First-principles data

1. SiO₂(101) (α-cristobalite, 4.9 single silanols/nm²), band of the wag of OH2 bonded to La (mixed with the rock of OH2 bonded to La; one mode per cell) at the reacting site before the step La-O-H* + HfCl4 → La-O-HfCl3* + HCl (earlier: LaCp3 binds at O-H and loses Cp as CpH, then H2O replaces the grafted group's Cp with OH, releasing CpH (twice)), computational cell 1.6 nm² in area: r2SCAN+rVV10 (remark: not checked against measurements; other bonds also changed, which the equation doesn't show; less sure, as it couples to atoms that were held) surface-normal component of the infrared intensity per cell 16 km/mol